Formula  Space group  System  Functional  Remark  Calculated band-gap energy [eV]  experiment
beta-Si3N4  P63/m  started as P63  GGA-PBE  -  4.28  Si3N4 (amorphous): band gap = 5.0 eV (298 K)
cerium tin lead oxide (Ce2SnPbO6)  R3, #146  -  HSE  -  2.53  -
carbon dioxide  P6_422, #181  -  DFT-LDA  -  6.32  -
ordered Sn0.2Si0.8  Cm, #8  ε_biax = -0.5% in the (010) plane  GLLB-SC  doubtful: the k-points may have missed a band edge, or a crossing of bands  0.61  -
Zn3SeTe2  I-4m2, #119  chemically ordered, I-4m2  r2SCANh  -  2.26  -
cesium antimonide  Fm-3m, #225  P = 2 GPa  GGA-PBE  -  0.75  Cs3Sb (cubic, approximately NaTl type): band gap = 1.6 eV (p-type)
CuAsSe2  I-42d, #122  -  AM05  -  0.39  -
PbGeO2  Cm, #8  -  PBE0@PBE  -  2.96  -
antimony selenide  C2/m, #12  -  PBE0  doubtful: the step to a band edge, which was taken from another method's bands, may not hold here  1.12  Sb2Se3 (orthorhombic, Pnma): band gap = 1.2 eV (0 K, approximate)
CsCl-type OsZr  -  -  GGA-PBE  -  0.00  band gap = 0 eV (a metal, no gap)
tin monoxide  Pmn2_1, #31  P = 2 GPa  HSE  -  1.98  SnO (P4/nmm) at ambient pressure: band gap = 0.7 eV (indirect, optical absorption)
Al3PAs2  Imm2  +2% uniaxial strain along [100]  PBEsol0  -  2.71  -